DFT results

Crystal; Case; Method; Remark; Energy of the final state relative to the neutral passivated site alone and a hole at the valence edge of Si [eV]
Si dangling bond back-bonded to three Si atoms near the Si2N2O/Si(001) interface; 1.0 Å into the Si from interface 2, total charge +1, reaction: Si-H → bare Si + H in a nearby bond; HSE; "one path at one site in one model; the products have a lower arrangement; this method missed its lab check"; 1.63